## Ca2Ag2SeTeF2 [P4mm]
DFT-HSE06 results
cell volume per atom: 19.8 Å^3/atom

## Ga3P2As [Pmm2]
DFT-HSE06 results
theoretical energy gap: 2.03 eV

## Ga3AlP2N2 [Pm]
DFT-r2SCAN results
directionally averaged hole effective mass (harmonic mean): 0.443 m_0
E_mix (ref. Ga3AlP4 and Ga3AlN4, both Pm): 184.0 meV/atom

## HfTa2N [P4/nmm]
AM05 results
N(E) within ~0.2 eV of EF: 0.652 states/eV per atom

## FeMn2CoAl2 [I4/mmm]
PBEsol+DMFT results
highest long-lived on-site d-electron moment in the paramagnetic (PM) phase: 2.709 Bohr magnetons
highest instantaneous on-site magnetic moment of the d electrons: 3.040 Bohr magnetons

## ordered Mg0.5Cd0.5S0.5Se0.5 [P3m1], +1% biaxial strain in the (0001) plane
M05-2X results
theoretical minimum vertical band gap: 4.504 eV

## Sr2AuP [Fm-3m]
SOGGA11 results
average electron effective mass: 0.16 m_0

## TiAu4 [I4/m], +1.5% uniaxial strain along [100]
MACE-MPA-0 (machine-learned potential) results
lowest zone-center optical phonon frequency (negative if imaginary): 56.66 1/cm

## palladium diselenide (PdSe2) [P21/c], +2% biaxial strain in the (001) plane
rVV10 results
largest Pd–ligand distance in the first coordination shell: 2.541 Å
strain perpendicular to the (001) plane: -2.042 %

## Ca3Ag [P-6m2]
MACE-MPA-0 (machine-learned potential) results
Voigt–Reuss–Hill shear modulus: 7.02 GPa
isotropic Young's modulus in the Voigt–Reuss–Hill (VRH) scheme: 18.93 GPa
C11: 26.11 GPa
C12: 19.19 GPa
C13: 14.27 GPa
C33: 41.74 GPa

## RbY2TlS4 [P-6m2]
PBEsol+SOC results
lowest zone-center optical phonon frequency (negative if imaginary): 41.27 1/cm

## CaZnGe [P4/nmm]
DFT-PBEsol results
cell volume per atom: 20.4 Å^3/atom